DFT results

ωB97M-V/SMD//B3LYP-D4 gives the second transition state in the aqueous cleavage of the Al-F bond of AlF2(H2O)3-F by HF (3 further explicit waters, etchant at 1 mol/L, a path on which the metal first binds the new group; at this point: Al-F breaks and H transfer) an Al-F WBO (bond to leaving group) of 0.12, a q_IAO(central Al) of 1.56 e and an IAO charge on the leaving F of -0.52 e. ωB97M-V/SMD//B3LYP-D4 gives the first transition state in the aqueous cleavage of the Al-F bond of AlF2(H2O)3-F by F⁻ (3 further explicit waters, etchant at 1 mol/L, a path on which the metal first binds the new group; at this point: Al-F forms) an Al-F WBO (bond to leaving group) of 0.51, a q_IAO(central Al) of 1.55 e, an IAO charge on the leaving F of -0.69 e and a Wiberg bond index (WBI) for the incipient Al–F bond of 0.11.